Calculated properties

Crystal	Space group	Method	Remark	Result
ordered CdS0.6Te0.4	I-4m2, #119	PBEsol	-	elastic constant C13 45.52 GPa; elastic constant C33 59.12 GPa; elastic constant C44 21.29 GPa; Poisson's ratio (Hill average) 0.364; longitudinal speed of sound in a polycrystal 3.676 km/s; transverse speed of sound in a polycrystal 1.701 km/s
Cu2AgMg	P4/mmm, #123	PBEsol	-	elastic constant C13 95.34 GPa; elastic constant C33 135.3 GPa; elastic constant C44 66.95 GPa; Drude plasma energy (mean over directions) 8.603 eV; Drude plasma energy (in the basal plane) 8.721 eV; Drude plasma energy (along c) 8.363 eV
Ga4PAsSb2	I-4, #82	PBEsol	-	elastic constant C13 45.00 GPa; elastic constant C33 97.68 GPa; elastic constant C44 49.25 GPa; Poisson's ratio (Hill average) 0.245; Vickers hardness (empirical estimate) 5.826 GPa; longitudinal speed of sound in a polycrystal 4.647 km/s
AlAgSiSe4	I-4, #82	PBEsol	-	elastic constant C13 33.09 GPa; elastic constant C33 51.63 GPa; elastic constant C44 25.42 GPa; Poisson's ratio (Hill average) 0.296; longitudinal speed of sound in a polycrystal 3.579 km/s; transverse speed of sound in a polycrystal 1.927 km/s
Li6NI3	P-3m1, #164	PBEsol	-	elastic constant C13 14.44 GPa; elastic constant C33 54.66 GPa; elastic constant C44 20.06 GPa; Poisson's ratio (Hill average) 0.248; longitudinal speed of sound in a polycrystal 3.754 km/s; transverse speed of sound in a polycrystal 2.173 km/s
TlRb3Cl4	I4/mmm, #139	rev-vdW-DF2	-	elastic constant C13 5.05 GPa; elastic constant C33 44.95 GPa; elastic constant C44 4.50 GPa; Poisson's ratio (Hill average) 0.296; longitudinal speed of sound in a polycrystal 2.897 km/s; transverse speed of sound in a polycrystal 1.558 km/s
BaSrBiAsO6	R3	PBEsol	-	elastic constant C13 95.32 GPa; elastic constant C33 207.3 GPa; elastic constant C44 27.33 GPa; Poisson's ratio (Hill average) 0.432; longitudinal speed of sound in a polycrystal 4.729 km/s; transverse speed of sound in a polycrystal 1.640 km/s
Cd3Zn2SeTe4	I-4m2	SG4	-	elastic constant C13 39.65 GPa; elastic constant C33 58.83 GPa; elastic constant C44 21.76 GPa; Poisson's ratio (Hill average) 0.342; longitudinal speed of sound in a polycrystal 3.430 km/s; transverse speed of sound in a polycrystal 1.679 km/s
CsBrCl2	R-3m	LDA	-	elastic constant C13 5.33 GPa; elastic constant C33 65.17 GPa; elastic constant C44 6.07 GPa; Poisson's ratio (Hill average) 0.299; longitudinal speed of sound in a polycrystal 2.965 km/s; transverse speed of sound in a polycrystal 1.587 km/s
MgAg2GeS4	I-4	PBEsol	-	elastic constant C13 57.45 GPa; elastic constant C33 79.05 GPa; elastic constant C44 21.57 GPa; Poisson's ratio (Hill average) 0.378; longitudinal speed of sound in a polycrystal 4.563 km/s; transverse speed of sound in a polycrystal 2.018 km/s
ScSI	R-3m, #166	optB88-vdW	-	elastic constant C13 19.10 GPa; elastic constant C33 38.21 GPa; elastic constant C44 11.08 GPa; Poisson's ratio (Hill average) 0.341
Y3Fe2Mg	P4/mmm	r²SCAN	doubtful: it relaxed to a cell whose proportions differ from the given one's by over 8%	elastic constant C13 33.44 GPa; elastic constant C33 65.06 GPa; elastic constant C44 37.07 GPa; largest spin moment on one atom 2.809 μB; Poisson's ratio (Hill average) 0.247; longitudinal speed of sound in a polycrystal 4.418 km/s
RhPtW	I4mm, #107	PBEsol	-	elastic constant C13 214.8 GPa; elastic constant C33 460.9 GPa; elastic constant C44 157.5 GPa; Drude plasma energy (mean over directions) 6.573 eV; Drude plasma energy (in the basal plane) 7.660 eV; resistivity times mean free path, ρλ (mean over directions) 7.019 10⁻¹⁶ Ω m²
Ta2ZnO6	P42/mnm, #136	PBEsol	-	elastic constant C13 151.1 GPa; elastic constant C33 379.6 GPa; elastic constant C44 78.31 GPa; Poisson's ratio (Hill average) 0.314; longitudinal speed of sound in a polycrystal 6.085 km/s; transverse speed of sound in a polycrystal 3.168 km/s
NbNi2	P6/mmm	PBEsol	-	elastic constant C13 136.1 GPa; elastic constant C33 349.2 GPa; elastic constant C44 26.09 GPa; Poisson's ratio (Hill average) 0.403; longitudinal speed of sound in a polycrystal 5.522 km/s; transverse speed of sound in a polycrystal 2.229 km/s
Cs4BeSb2	R-3m	PBEsol	-	elastic constant C13 5.29 GPa; elastic constant C33 29.12 GPa; elastic constant C44 3.55 GPa; Poisson's ratio (Hill average) 0.318; longitudinal speed of sound in a polycrystal 2.175 km/s; transverse speed of sound in a polycrystal 1.124 km/s
Zr2VZn	P4/mmm	PBEsol	-	elastic constant C13 97.45 GPa; elastic constant C33 138.1 GPa; elastic constant C44 50.29 GPa; Drude plasma energy (mean over directions) 4.491 eV; Drude plasma energy (in the basal plane) 4.774 eV; Drude plasma energy (along c) 3.862 eV
HgNaKF6	P312, #149	PBEsol	-	elastic constant C13 15.29 GPa; elastic constant C33 20.41 GPa; Poisson's ratio (Hill average) 0.349; longitudinal speed of sound in a polycrystal 2.776 km/s; transverse speed of sound in a polycrystal 1.335 km/s; elastic Debye temperature 170.3 K
ZrHgF6	R-3, #148	r²SCAN	doubtful: it relaxed to a cell whose proportions differ from the given one's by over 8%	elastic constant C13 12.67 GPa; elastic constant C33 36.03 GPa; elastic constant C44 19.73 GPa; Poisson's ratio (Hill average) 0.151; longitudinal speed of sound in a polycrystal 2.074 km/s; transverse speed of sound in a polycrystal 1.330 km/s
LiBaScP2	I-4m2	PBEsol	-	elastic constant C13 32.37 GPa; elastic constant C33 65.27 GPa; elastic constant C44 24.45 GPa; Poisson's ratio (Hill average) 0.258; longitudinal speed of sound in a polycrystal 4.845 km/s; transverse speed of sound in a polycrystal 2.768 km/s
CuNi2Ru	P-6m2, #187	PBEsol	-	elastic constant C13 151.5 GPa; elastic constant C33 378.5 GPa; elastic constant C44 77.46 GPa; Drude plasma energy (mean over directions) 5.998 eV; Drude plasma energy (in the basal plane) 6.146 eV; Drude plasma energy (along c) 5.689 eV
MnAuCaSi2	I-4m2, #119	PBEsol	-	elastic constant C13 68.45 GPa; elastic constant C33 181.1 GPa; elastic constant C44 56.90 GPa; largest spin moment on one atom 2.995 μB; Poisson's ratio (Hill average) 0.270; longitudinal speed of sound in a polycrystal 4.965 km/s
AlNb	P-6m2, #187	r²SCAN	-	elastic constant C13 73.87 GPa; elastic constant C33 307.8 GPa; elastic constant C44 87.96 GPa; Poisson's ratio (Hill average) 0.311; longitudinal speed of sound in a polycrystal 6.339 km/s; transverse speed of sound in a polycrystal 3.322 km/s
In3Co2Ta3	P-62m, #189	PBEsol	-	elastic constant C13 132.3 GPa; elastic constant C33 240.6 GPa; elastic constant C44 91.71 GPa; largest spin moment on one atom 0.731 μB; Poisson's ratio (Hill average) 0.304; longitudinal speed of sound in a polycrystal 4.649 km/s